Within r2SCAN with HSE06 band edges, a Ga-on-Ag antisite defect in AgGaSiS₄ [I-4] is found to have a transition level above valence band (+2/+1) of 1.58 eV, a transition level below conduction band (+2/+1) of 1.97 eV, a transition level above valence band (+1/0) of 1.78 eV, a transition level below conduction band (+1/0) of 1.77 eV, a transition level above valence band (0/-2) of 3.14 eV and a transition level below conduction band (0/-2) of 0.42 eV.